[r2SCAN+rVV10] tetragonal LaLiI4 (space group No. 88): net magnetization = 0.0 μB/atom
[r2SCAN+rVV10] trigonal Mg2CaP2 (space group No. 164): calculated E_gap = 1.7 eV